Calculated properties

crystal, system, theory, remark, result
non-crystalline In–Ga–Zn oxide with [In]:[Ga]:[Zn] = 1:3:6, H on metal at an O vacancy holding two H (charge +2), LAK on r²SCAN geometries, "such values missed their lab check, which had only other elements; a learned potential made the glass; some sites aren't minima in HSE06; some sites include a lasting rearrangement of the glass", "absolute ²H quadrupole coupling constant C_Q, averaged over 8 sites 0.065 MHz; ²H quadrupole coupling e²qQ/h (C_Q), smallest magnitude among 8 sites 0.035 MHz; magnitude of the ²H NQCC C_Q, highest of 8 sites 0.082 MHz; variability (1 SD) in the magnitude of the ²H QCC (C_Q) across 8 sites 0.018 MHz"
"indium gallium oxide (amorphous, 3 In per 1 Ga)", hydroxyl's H at an O vacancy holding two H (charge +2), r²SCAN, "such values missed their lab check, which had only other elements; a learned potential made the glass; some sites include a lasting rearrangement of the glass", "absolute ²H quadrupole coupling constant C_Q, averaged over 8 sites 0.229 MHz; ²H quadrupole coupling e²qQ/h (C_Q), smallest magnitude among 8 sites 0.153 MHz; magnitude of the ²H NQCC C_Q, highest of 8 sites 0.289 MHz; variability (1 SD) in the magnitude of the ²H QCC (C_Q) across 8 sites 0.048 MHz; site-averaged ²H NMR quadrupolar coupling magnitude C_Q (4 sites whose oxygen is bonded to 2 indium and 1 gallium neighbours) 0.243 MHz; mean magnitude of the nuclear quadrupole coupling constant C_Q of ²H over the 3 sites whose O is bonded to 3 In 0.214 MHz"